Relaxed structures from a DFT study of the reaction O-Si(SiCl3)Cl2* + glycol → O-Si(SiCl3)Cl(OCH2CH2OH)* + HCl (co-reactant's ligand exchange; following O-H* + Si2Cl6 → O-Si(SiCl3)Cl2* + HCl; the grafted Si is bonded to one O of the surface; SiCl3 = trichlorosilyl) on α-cristobalite SiO2(101) with 4.9 single silanols per nm²

They can include metastable forms, forms that only their symmetry keeps from distorting, and reference structures, such as a clean host or a free molecule. Many lattices were held, and may come from another functional. Learned potentials proposed many of the starting structures, and made any amorphous part.

A slab (5 Cl, 15 H, 64 O and 34 Si atoms), relaxed in r2SCAN+rVV10 with the first 40 atoms held:
118
Lattice="12.8567 0 0 -2.0524 12.6918 0 0 0 25" pbc="T T F"
H 7.08 2.814 6
H 3.353 5.987 6
H -0.375 9.16 6
H 8.755 12.333 6
H 1.73 0.184 6.474
H 10.859 3.357 6.474
H 7.132 6.53 6.474
H 3.405 9.703 6.474
O 5.86 1.102 7.332
O 2.133 4.275 7.332
O 11.262 7.448 7.332
O 7.535 10.621 7.332
Si 6.589 2.542 7.355
Si 2.862 5.715 7.355
Si -0.866 8.888 7.355
Si 8.264 12.061 7.355
Si 2.254 0.294 7.843
O 9.266 0.518 7.774
Si 11.383 3.467 7.843
O 5.539 3.691 7.774
Si 7.656 6.64 7.843
O 1.812 6.864 7.774
Si 3.929 9.813 7.843
O 10.942 10.037 7.774
O 0 2.816 7.898
O 9.129 5.989 7.898
O 5.402 9.162 7.898
O 1.675 12.335 7.898
Si 5.232 0.017 8.345
O 2.383 1.84 8.29
Si 1.505 3.19 8.345
O 11.512 5.013 8.29
Si 10.634 6.363 8.345
O 7.785 8.186 8.29
Si 6.907 9.536 8.345
O 4.058 11.358 8.29
O 7.806 2.577 8.414
O 4.078 5.75 8.414
O 0.351 8.923 8.414
O 9.48 12.096 8.414
Si 9.11 1.723 8.848
O 10.41 2.678 8.865
Si 5.378 4.892 8.854
O 6.68 5.848 8.866
Si 1.65 8.066 8.856
O 2.954 9.02 8.867
Si 10.778 11.238 8.852
O -0.773 12.19 8.868
O 5.246 0.636 9.835
O 1.534 3.835 9.822
O 10.668 7.014 9.818
O 6.916 10.158 9.835
O 5.187 4.307 10.348
O 10.551 10.668 10.346
O 8.942 1.156 10.352
O 1.444 7.505 10.357
O 0.113 2.146 11.237
O 9.176 5.364 11.207
Si 4.579 0.4 11.282
Si 0.868 3.58 11.264
Si 9.981 6.77 11.251
O 5.456 8.53 11.305
Si 6.261 9.932 11.291
O 1.727 11.684 11.282
O 3.575 1.62 11.611
O -0.17 4.771 11.598
O 8.97 7.984 11.576
O 5.263 11.167 11.609
Si 9.432 1.402 11.876
Si 5.668 4.527 11.881
Si 1.92 7.683 11.897
Si 11.052 10.852 11.875
O 10.889 0.773 12.149
O 7.143 3.917 12.123
O 3.389 7.059 12.111
O -0.337 10.207 12.051
O 9.547 2.968 12.243
O 5.781 6.093 12.247
O 2.032 9.242 12.321
O -1.658 12.414 12.269
O 5.748 0.42 12.403
Si 12.446 1.116 12.383
O 2.029 3.617 12.392
Si 8.682 4.327 12.358
O 11.134 6.765 12.385
Si 4.925 7.456 12.408
O 7.427 9.953 12.412
Si 1.188 10.616 12.382
Si -0.407 5.895 12.744
Si 5.059 12.313 12.724
O 8.356 0.642 12.815
Si 3.348 2.751 12.753
O 4.625 3.738 12.838
O 0.866 6.887 12.836
Si 8.745 9.077 12.755
O 10.012 10.082 12.843
O -0.168 1.804 13.842
O 8.904 5.033 13.813
O 1.354 11.341 13.832
O 5.055 8.063 13.902
H 0.743 1.766 14.172
O 2.988 2.041 14.174
H 9.8 4.961 14.176
O -0.769 5.173 14.159
H 8.697 7.389 14.226
H 5.938 8.242 14.249
O 8.442 8.318 14.159
O 4.901 11.608 14.175
H -0.379 4.308 14.332
H 3.436 1.214 14.388
H 1.779 10.851 14.544
Cl 6.634 2.483 15.319
Cl 9.839 1.649 15.687
Si 5.258 11.744 15.738
Cl 6.727 10.431 16.229
Si 7.935 1.238 16.279
Cl 3.555 11.281 16.776
Cl 7.793 1.522 18.288

A slab (2 C, 4 Cl, 20 H, 66 O and 34 Si atoms), relaxed in r2SCAN+rVV10 with the first 40 atoms held:
126
Lattice="12.8567 0 0 -2.0524 12.6918 0 0 0 25" pbc="T T F"
H 7.08 2.814 6
H 3.353 5.987 6
H -0.375 9.16 6
H 8.755 12.333 6
H 1.73 0.184 6.474
H 10.859 3.357 6.474
H 7.132 6.53 6.474
H 3.405 9.703 6.474
O 5.86 1.102 7.332
O 2.133 4.275 7.332
O 11.262 7.448 7.332
O 7.535 10.621 7.332
Si 6.589 2.542 7.355
Si 2.862 5.715 7.355
Si -0.866 8.888 7.355
Si 8.264 12.061 7.355
Si 2.254 0.294 7.843
O 9.266 0.518 7.774
Si 11.383 3.467 7.843
O 5.539 3.691 7.774
Si 7.656 6.64 7.843
O 1.812 6.864 7.774
Si 3.929 9.813 7.843
O 10.942 10.037 7.774
O 0 2.816 7.898
O 9.129 5.989 7.898
O 5.402 9.162 7.898
O 1.675 12.335 7.898
Si 5.232 0.017 8.345
O 2.383 1.84 8.29
Si 1.505 3.19 8.345
O 11.512 5.013 8.29
Si 10.634 6.363 8.345
O 7.785 8.186 8.29
Si 6.907 9.536 8.345
O 4.058 11.358 8.29
O 7.806 2.577 8.414
O 4.078 5.75 8.414
O 0.351 8.923 8.414
O 9.48 12.096 8.414
Si 9.11 1.723 8.848
O 10.41 2.679 8.865
Si 5.377 4.893 8.853
O 6.68 5.848 8.866
Si 1.649 8.064 8.853
O 2.954 9.019 8.867
Si 10.778 11.237 8.855
O -0.774 12.191 8.866
O 5.258 0.637 9.834
O 1.535 3.835 9.823
O 10.68 7.013 9.817
O 6.896 10.163 9.836
O 1.449 7.472 10.343
O 8.942 1.159 10.352
O 5.178 4.322 10.352
O 10.552 10.673 10.352
O 0.111 2.146 11.233
O 9.158 5.377 11.19
Si 9.98 6.773 11.242
Si 4.58 0.403 11.277
Si 0.868 3.579 11.264
O 5.438 8.543 11.312
Si 6.253 9.945 11.298
O 1.707 11.702 11.264
O 3.586 1.638 11.591
O -0.169 4.772 11.594
O 8.977 7.995 11.552
O 5.263 11.172 11.656
Si 9.428 1.419 11.876
Si 5.658 4.533 11.885
Si 1.904 7.686 11.883
Si 11.052 10.854 11.884
O 7.134 3.927 12.115
O 3.372 7.06 12.14
O -0.337 10.219 12.063
O 10.883 0.79 12.157
O 9.546 2.99 12.229
O 2.04 9.252 12.243
Si 8.673 4.342 12.345
O 5.771 6.101 12.263
O -1.673 12.417 12.281
O 5.737 0.418 12.411
Si 12.442 1.124 12.386
O 2.026 3.614 12.396
O 11.12 6.753 12.389
Si 4.909 7.458 12.396
O 7.426 9.943 12.408
Si 1.196 10.628 12.378
Si 3.347 2.747 12.747
Si -0.412 5.893 12.743
Si 8.746 9.069 12.745
O 8.346 0.677 12.819
O 4.614 3.751 12.843
O 0.849 6.904 12.829
O 10.01 10.074 12.849
Si 5.055 12.334 12.76
O -0.164 1.827 13.837
O 8.887 5.06 13.796
O 1.423 11.281 13.839
O 5.059 8.083 13.905
O 8.423 8.274 14.128
H 0.745 1.775 14.17
O 2.998 2.015 14.16
H 9.762 4.945 14.193
O -0.748 5.161 14.158
H 8.692 7.346 14.174
H 5.965 8.269 14.194
O 4.925 11.685 14.239
H 3.431 1.173 14.347
H -0.398 4.271 14.289
H 1.972 10.714 14.433
H 3.624 9.035 14.77
O 2.889 9.503 15.207
Cl 6.531 2.539 15.283
Cl 9.798 2.019 15.634
Si 5.549 11.852 15.726
Cl 7.345 10.866 15.783
Si 7.943 1.415 16.238
C 3.004 9.386 16.617
H 5.151 9.244 16.719
O 4.559 11.235 16.846
H 2.848 8.347 16.939
H 2.202 9.998 17.038
C 4.341 9.853 17.14
Cl 7.793 1.734 18.245
H 4.366 9.737 18.229

A slab (2 C, 4 Cl, 20 H, 66 O and 34 Si atoms), relaxed in r2SCAN+rVV10 with the first 40 atoms held:
126
Lattice="12.8567 0 0 -2.0524 12.6918 0 0 0 25" pbc="T T F"
H 7.08 2.814 6
H 3.353 5.987 6
H -0.375 9.16 6
H 8.755 12.333 6
H 1.73 0.184 6.474
H 10.859 3.357 6.474
H 7.132 6.53 6.474
H 3.405 9.703 6.474
O 5.86 1.102 7.332
O 2.133 4.275 7.332
O 11.262 7.448 7.332
O 7.535 10.621 7.332
Si 6.589 2.542 7.355
Si 2.862 5.715 7.355
Si -0.866 8.888 7.355
Si 8.264 12.061 7.355
Si 2.254 0.294 7.843
O 9.266 0.518 7.774
Si 11.383 3.467 7.843
O 5.539 3.691 7.774
Si 7.656 6.64 7.843
O 1.812 6.864 7.774
Si 3.929 9.813 7.843
O 10.942 10.037 7.774
O 0 2.816 7.898
O 9.129 5.989 7.898
O 5.402 9.162 7.898
O 1.675 12.335 7.898
Si 5.232 0.017 8.345
O 2.383 1.84 8.29
Si 1.505 3.19 8.345
O 11.512 5.013 8.29
Si 10.634 6.363 8.345
O 7.785 8.186 8.29
Si 6.907 9.536 8.345
O 4.058 11.358 8.29
O 7.806 2.577 8.414
O 4.078 5.75 8.414
O 0.351 8.923 8.414
O 9.48 12.096 8.414
Si 9.109 1.722 8.847
O 10.41 2.678 8.864
Si 5.378 4.892 8.854
O 6.679 5.85 8.866
Si 1.649 8.065 8.853
O 2.956 9.017 8.869
Si 10.777 11.238 8.855
O -0.773 12.189 8.866
O 5.259 0.624 9.842
O 1.544 3.837 9.821
O 10.666 7.018 9.817
O 6.914 10.163 9.833
O 8.933 1.152 10.346
O 1.434 7.484 10.346
O 5.192 4.316 10.353
O 10.543 10.677 10.351
O 0.133 2.124 11.214
O 9.173 5.36 11.192
Si 9.982 6.763 11.249
Si 4.596 0.381 11.293
Si 0.882 3.561 11.261
O 5.459 8.523 11.287
Si 6.26 9.934 11.285
O 1.734 11.672 11.278
O 3.596 1.608 11.616
O -0.165 4.746 11.594
O 8.971 7.972 11.592
O 5.256 11.153 11.623
Si 9.431 1.399 11.867
Si 5.668 4.522 11.889
Si 1.902 7.673 11.884
Si 11.055 10.849 11.88
O -0.336 10.203 12.035
O 10.894 0.777 12.121
O 7.145 3.923 12.136
O 3.376 7.048 12.103
O 9.549 2.967 12.228
O 5.772 6.091 12.267
O 2.033 9.23 12.289
O -1.664 12.407 12.295
O 5.756 0.396 12.427
Si 12.448 1.116 12.373
O 2.039 3.597 12.391
Si 8.689 4.327 12.35
O 11.137 6.743 12.381
Si 4.909 7.448 12.37
O 7.424 9.946 12.405
Si 1.189 10.612 12.386
Si -0.406 5.868 12.739
O 8.364 0.636 12.809
Si 3.357 2.731 12.759
O 4.626 3.734 12.842
O 0.863 6.87 12.832
Si 8.742 9.076 12.759
O 10.015 10.069 12.847
Si 5.073 12.295 12.751
O -0.176 1.847 13.814
O 8.923 5.041 13.8
O 1.362 11.283 13.846
O 5.029 8.095 13.872
H 9.828 4.987 14.145
H 0.719 1.772 14.178
O 3.002 2.025 14.181
O -0.761 5.135 14.15
H 5.926 8.333 14.153
O 8.393 8.333 14.165
O 4.976 11.577 14.198
H -0.452 4.226 14.265
H 8.683 7.417 14.264
H 3.468 1.212 14.414
H 1.9 10.758 14.477
H 3.604 9.111 14.712
O 2.996 9.643 15.259
Cl 8.61 12.063 15.371
Cl 9.046 2.269 15.668
Si 5.099 11.836 15.792
Si 9.101 0.323 16.283
Cl 5.497 0.22 16.382
H 5.158 8.48 16.489
C 3.178 9.307 16.628
O 5.314 10.508 16.67
H 2.753 8.319 16.855
C 4.641 9.299 17.002
H 2.633 10.06 17.202
H 4.748 9.144 18.08
Cl 9.416 0.319 18.3

A slab (2 C, 4 Cl, 20 H, 66 O and 34 Si atoms), relaxed in r2SCAN+rVV10 with the first 40 atoms held:
126
Lattice="12.8567 0 0 -2.0524 12.6918 0 0 0 25" pbc="T T F"
H 7.08 2.814 6
H 3.353 5.987 6
H -0.375 9.16 6
H 8.755 12.333 6
H 1.73 0.184 6.474
H 10.859 3.357 6.474
H 7.132 6.53 6.474
H 3.405 9.703 6.474
O 5.86 1.102 7.332
O 2.133 4.275 7.332
O 11.262 7.448 7.332
O 7.535 10.621 7.332
Si 6.589 2.542 7.355
Si 2.862 5.715 7.355
Si -0.866 8.888 7.355
Si 8.264 12.061 7.355
Si 2.254 0.294 7.843
O 9.266 0.518 7.774
Si 11.383 3.467 7.843
O 5.539 3.691 7.774
Si 7.656 6.64 7.843
O 1.812 6.864 7.774
Si 3.929 9.813 7.843
O 10.942 10.037 7.774
O 0 2.816 7.898
O 9.129 5.989 7.898
O 5.402 9.162 7.898
O 1.675 12.335 7.898
Si 5.232 0.017 8.345
O 2.383 1.84 8.29
Si 1.505 3.19 8.345
O 11.512 5.013 8.29
Si 10.634 6.363 8.345
O 7.785 8.186 8.29
Si 6.907 9.536 8.345
O 4.058 11.358 8.29
O 7.806 2.577 8.414
O 4.078 5.75 8.414
O 0.351 8.923 8.414
O 9.48 12.096 8.414
Si 9.108 1.721 8.849
Si 10.78 11.241 8.845
O 10.409 2.677 8.865
Si 5.376 4.89 8.854
O 6.678 5.848 8.867
Si 1.645 8.065 8.851
O 2.956 9.015 8.87
O -0.77 12.191 8.866
O 5.273 0.638 9.833
O 1.564 3.854 9.811
O 10.642 7.005 9.827
O 6.929 10.121 9.856
O 8.942 1.13 10.343
O 5.176 4.296 10.344
O 1.393 7.503 10.344
O 10.565 10.676 10.337
O 0.177 2.114 11.171
Si 0.912 3.555 11.248
Si 4.656 0.367 11.294
O 9.211 5.352 11.267
Si 10.011 6.76 11.293
Si 6.332 9.895 11.337
O 1.869 11.617 11.296
O 5.5 8.506 11.383
O 3.601 1.537 11.642
O -0.145 4.717 11.605
O 9.019 7.969 11.683
O 5.324 11.12 11.671
Si -1.734 10.859 11.843
Si 9.485 1.37 11.851
Si 5.69 4.466 11.872
O 3.403 6.971 11.942
Si 1.931 7.623 11.864
O -0.269 10.19 11.968
O 10.955 0.745 12.071
O 7.166 3.847 12.053
O 9.59 2.934 12.21
Si 12.504 1.105 12.329
O 5.784 6.026 12.282
O 2.072 9.169 12.339
O -1.568 12.417 12.252
O 5.84 0.425 12.397
O 2.076 3.574 12.372
Si 8.693 4.273 12.364
O 11.204 6.734 12.385
Si 4.903 7.376 12.374
Si 1.252 10.561 12.355
O 7.487 9.9 12.466
O 8.456 0.59 12.829
Si 3.375 2.693 12.756
O 4.665 3.662 12.837
Si -0.363 5.838 12.758
O 0.926 6.818 12.84
O 10.103 10.117 12.835
Si 5.131 12.298 12.755
Si 8.851 9.089 12.854
O -0.14 1.84 13.772
O 1.386 11.308 13.802
O 8.786 4.873 13.862
O 4.928 7.841 13.93
H 0.761 1.803 14.128
O 3 1.998 14.183
H -0.474 4.173 14.242
O -0.688 5.112 14.174
H 9.652 5.122 14.208
O 4.928 11.645 14.225
O 8.822 8.491 14.336
H 5.227 8.702 14.266
H 3.403 1.141 14.364
H 1.295 10.778 14.598
H 8.143 7.88 14.704
H 6.233 6.995 14.923
Cl 9.003 11.958 15.293
O 6.955 7.011 15.578
O 5.939 9.762 15.671
Si 5.537 11.346 15.681
Cl 9.132 1.95 15.81
Si 7.367 12.681 16.26
H 7.741 9.357 16.601
C 6.44 7.649 16.743
C 6.677 9.139 16.748
H 5.369 7.439 16.845
Cl 4.063 11.659 17.071
H 6.957 7.222 17.608
H 6.35 9.552 17.711
Cl 7.681 12.509 18.273

A slab (2 C, 4 Cl, 20 H, 66 O and 34 Si atoms), relaxed in r2SCAN+rVV10 with the first 40 atoms held:
126
Lattice="12.8567 0 0 -2.0524 12.6918 0 0 0 25" pbc="T T F"
H 7.08 2.814 6
H 3.353 5.987 6
H -0.375 9.16 6
H 8.755 12.333 6
H 1.73 0.184 6.474
H 10.859 3.357 6.474
H 7.132 6.53 6.474
H 3.405 9.703 6.474
O 5.86 1.102 7.332
O 2.133 4.275 7.332
O 11.262 7.448 7.332
O 7.535 10.621 7.332
Si 6.589 2.542 7.355
Si 2.862 5.715 7.355
Si -0.866 8.888 7.355
Si 8.264 12.061 7.355
Si 2.254 0.294 7.843
O 9.266 0.518 7.774
Si 11.383 3.467 7.843
O 5.539 3.691 7.774
Si 7.656 6.64 7.843
O 1.812 6.864 7.774
Si 3.929 9.813 7.843
O 10.942 10.037 7.774
O 0 2.816 7.898
O 9.129 5.989 7.898
O 5.402 9.162 7.898
O 1.675 12.335 7.898
Si 5.232 0.017 8.345
O 2.383 1.84 8.29
Si 1.505 3.19 8.345
O 11.512 5.013 8.29
Si 10.634 6.363 8.345
O 7.785 8.186 8.29
Si 6.907 9.536 8.345
O 4.058 11.358 8.29
O 7.806 2.577 8.414
O 4.078 5.75 8.414
O 0.351 8.923 8.414
O 9.48 12.096 8.414
Si 9.109 1.722 8.848
O 10.409 2.678 8.865
Si 5.379 4.893 8.854
O 6.68 5.851 8.866
Si 1.649 8.064 8.853
O 2.954 9.019 8.868
Si 10.778 11.238 8.854
O -0.773 12.19 8.867
O 5.246 0.632 9.838
O 1.538 3.836 9.822
O 10.668 7.021 9.815
O 6.91 10.172 9.83
O 8.938 1.148 10.347
O 1.445 7.468 10.341
O 10.55 10.672 10.349
O 5.199 4.321 10.356
O 0.128 2.139 11.236
O 9.178 5.369 11.199
Si 9.983 6.774 11.248
Si 4.586 0.411 11.294
Si 0.876 3.576 11.266
O 5.456 8.538 11.288
Si 6.259 9.946 11.285
O 1.717 11.709 11.308
O 3.598 1.647 11.617
O -0.167 4.765 11.595
O 8.97 7.983 11.583
O 5.255 11.165 11.631
Si 9.439 1.401 11.866
Si 5.679 4.538 11.89
Si 1.915 7.677 11.876
Si 11.064 10.848 11.877
O -0.328 10.202 12.041
O 10.898 0.774 12.13
O 7.151 3.93 12.145
O 3.388 7.052 12.112
O 9.556 2.971 12.217
O 2.052 9.242 12.238
O 5.792 6.109 12.258
O -1.656 12.408 12.283
O 5.763 0.435 12.41
Si 12.453 1.113 12.383
O 2.034 3.623 12.396
Si 8.698 4.33 12.353
O 11.137 6.764 12.382
Si 4.92 7.46 12.375
O 7.429 9.962 12.399
Si 1.198 10.611 12.391
Si -0.403 5.893 12.737
Si 5.066 12.32 12.743
O 8.37 0.645 12.816
Si 3.358 2.768 12.763
O 4.63 3.766 12.848
O 0.868 6.89 12.829
Si 8.743 9.085 12.751
O 10.022 10.071 12.845
O -0.17 1.815 13.836
O 8.942 5.028 13.808
O 5.049 8.104 13.875
O 1.394 11.224 13.872
H 9.856 4.993 14.133
H 0.729 1.744 14.191
O 3.002 2.072 14.189
O -0.767 5.169 14.153
H 5.945 8.304 14.184
O 8.391 8.344 14.156
O 4.934 11.626 14.204
H -0.405 4.287 14.306
H 8.704 7.438 14.272
H 3.555 1.341 14.492
H 1.877 10.629 14.488
H 3.614 9.104 14.624
O 2.866 9.369 15.188
Cl 8.593 11.839 15.339
Cl 9.346 2.193 15.669
Si 5.039 12.048 15.764
Cl 5.651 0.784 16.139
Si 9.194 0.246 16.257
H 3.97 8.255 16.534
C 3.192 9.026 16.53
O 4.841 10.781 16.742
H 2.297 8.614 17.009
C 3.646 10.237 17.308
H 2.859 10.999 17.315
Cl 9.484 0.174 18.276
H 3.872 9.957 18.342

A slab (2 C, 4 Cl, 20 H, 66 O and 34 Si atoms), relaxed in r2SCAN+rVV10 with the first 40 atoms held:
126
Lattice="12.8567 0 0 -2.0524 12.6918 0 0 0 25" pbc="T T F"
H 7.08 2.814 6
H 3.353 5.987 6
H -0.375 9.16 6
H 8.755 12.333 6
H 1.73 0.184 6.474
H 10.859 3.357 6.474
H 7.132 6.53 6.474
H 3.405 9.703 6.474
O 5.86 1.102 7.332
O 2.133 4.275 7.332
O 11.262 7.448 7.332
O 7.535 10.621 7.332
Si 6.589 2.542 7.355
Si 2.862 5.715 7.355
Si -0.866 8.888 7.355
Si 8.264 12.061 7.355
Si 2.254 0.294 7.843
O 9.266 0.518 7.774
Si 11.383 3.467 7.843
O 5.539 3.691 7.774
Si 7.656 6.64 7.843
O 1.812 6.864 7.774
Si 3.929 9.813 7.843
O 10.942 10.037 7.774
O 0 2.816 7.898
O 9.129 5.989 7.898
O 5.402 9.162 7.898
O 1.675 12.335 7.898
Si 5.232 0.017 8.345
O 2.383 1.84 8.29
Si 1.505 3.19 8.345
O 11.512 5.013 8.29
Si 10.634 6.363 8.345
O 7.785 8.186 8.29
Si 6.907 9.536 8.345
O 4.058 11.358 8.29
O 7.806 2.577 8.414
O 4.078 5.75 8.414
O 0.351 8.923 8.414
O 9.48 12.096 8.414
Si 9.11 1.722 8.849
O 10.41 2.679 8.865
Si 5.378 4.891 8.852
O 6.679 5.849 8.866
Si 1.651 8.065 8.855
O 2.954 9.021 8.867
Si 10.776 11.238 8.851
O -0.773 12.189 8.868
O 5.24 0.635 9.841
O 1.535 3.846 9.815
O 10.672 7.017 9.817
O 6.92 10.159 9.833
O 5.195 4.296 10.344
O 10.529 10.671 10.342
O 8.942 1.16 10.353
O 1.46 7.487 10.353
O 0.123 2.151 11.231
O 9.181 5.37 11.206
Si 9.985 6.776 11.25
Si 4.587 0.406 11.3
Si 0.872 3.587 11.256
O 5.439 8.562 11.313
Si 6.263 9.955 11.289
O 1.727 11.695 11.293
O 3.593 1.632 11.648
O -0.171 4.776 11.589
O 8.973 7.987 11.58
O 5.287 11.204 11.599
Si 9.437 1.407 11.876
Si 5.679 4.533 11.873
Si 1.928 7.688 11.892
Si 11.048 10.853 11.865
O -0.344 10.2 12.005
O 10.898 0.78 12.142
O 7.15 3.921 12.135
O 3.396 7.07 12.145
O 9.56 2.976 12.238
O 5.797 6.107 12.202
O 2.034 9.25 12.289
O -1.656 12.413 12.263
O 5.757 0.42 12.424
Si 12.455 1.119 12.376
O 2.037 3.641 12.375
Si 8.691 4.331 12.356
O 11.138 6.768 12.387
Si 4.939 7.462 12.402
O 7.431 9.963 12.408
Si 1.171 10.617 12.375
Si -0.4 5.899 12.736
Si 5.078 12.325 12.744
O 8.366 0.664 12.828
Si 3.352 2.783 12.765
O 4.633 3.768 12.844
O 0.872 6.895 12.836
Si 8.745 9.085 12.753
O 10.017 10.081 12.847
O -0.154 1.813 13.832
O 8.916 5.033 13.814
O 5.125 8.03 13.911
O 1.277 11.264 13.855
H 0.76 1.783 14.156
O 2.943 2.14 14.202
H 9.824 4.989 14.151
O -0.746 5.169 14.154
H 8.695 7.405 14.231
H 6.03 8.189 14.214
O 8.42 8.328 14.156
O 4.952 11.596 14.175
H -0.4 4.277 14.281
H 1.915 10.829 14.455
H 3.484 1.448 14.599
O 3.222 10.07 15.357
H 2.137 8.349 15.552
Si 4.492 11.066 15.615
Cl 6.448 1.932 15.749
C 2.823 8.949 16.156
H 3.706 8.348 16.39
Cl 6.05 10.105 16.5
Si 5.88 0.271 16.804
Cl 3.822 0.346 16.913
H 1.262 10.031 17.155
C 2.148 9.435 17.411
H 1.839 8.574 18.017
O 3.112 10.232 18.099
Cl 6.619 0.432 18.699
H 2.677 10.719 18.806
